When Ga24TiSi7C8N24 (Cm) is calculated with DD-r2SCANH with spin-orbit coupling, the computed energy band gap is 4.38 eV.
When L12 Ni₃Ge is calculated with PBEsol, the average vacancy-set energy is 1.55 eV.
When ErTaC2 (R-3m) is calculated with r²SCAN, the E_f is -0.71 eV per atom.
When MgCN₂ (I4̄2d) is calculated with HSE06, the computed energy band gap is 5.46 eV.
We ran r²SCAN on a dilute Ir dopant in niobium vanadium carbide Nb₂V₂C₃ (C2/m) and found that its enthalpy of dissolution per Ir atom is 1.67 eV, its ΔH_sol(Ir) at saturation is 2.95 eV and its lattice volume change per dissolved iridium atom is 1.4 Å³.
We ran r2SCANh on the cadmium zinc niobium nitride CdZn₁₅Nb₈N₂₄ (P1) and found that its net magnetization is 0.00 μ_B/atom.
When RbAg₃Cu₄Al₈Te₁₆ (114) (I4̄) is calculated with r²SCAN, the surface energy per unit area is 0.25 J m⁻².
When C15 HfCr₂ (311) (without spin polarization) is calculated with r²SCAN, the surface energy per unit area is 3.03 J m⁻².
When the potassium sodium gadolinium bromide KNa₂GdBr₆ (R3) is calculated with PBEsol, at the ground state's structure, the estimated E_C − E_5d(Ce³⁺) is 1.22 eV.
When the samarium copper phosphide SmCu₄P₂ (P4₂/mnm) is calculated with r²SCAN, the calculated density is 7.71 g/cm^3, the E_hull (compound itself excluded from the hull) is -7 meV per atom and the D(E_F) is 0.26 per eV per atom.
We ran r²SCAN on the tantalum carbide Ta₅₄C (P4/mmm) (without spin polarization) and found that its V/N is 17.9 Å³/atom.
We ran RPBE on the (100) face of Sr-Mg-Pd compound SrMg₄Pd₂ (P4₂/mnm) (remark: on (100), next to Pd and Sr) and found that its dissociative adsorption barrier of gas-phase H₂ (RPBE) is 0.48 eV and its RPBE energy of the H₂ dissociation transition state relative to the gas-phase molecule and clean surface is 0.48 eV.